First-principles data

Formula; System; Functional; Remark; Infrared intensity (per cell, field normal to the surface) [km/mol]
hydroxylated (101) face of α-cristobalite SiO2 with 4.9 OH nm⁻² present as single silanols; "band of the torsion of OH bonded to Si (mixed with the bend of OH bonded to Al; the lower in wavenumber of 2 such; one mode per cell) at the reacting site after the step Al-O-H* + Hf(NMe2)4 → Al-O-Hf(NMe2)3* + HNMe2 (earlier: AlMe3 monomer binds at O-H and loses Me as CH4, then H2O replaces the grafted group's Me with OH, releasing CH4 (twice)), slab model with a cell area of 1.6 nm²"; r2SCAN+rVV10; "not checked against measurements; the product may have lower forms"; 0.8